We ran rev-vdW-DF2 on the N adatom defect in free-standing monolayer phosphorene (remark: the same atoms are lower as another defect; not checked against measurements) and found that its ΔHf(q = 0) vs N₂ gas is 1.37 eV.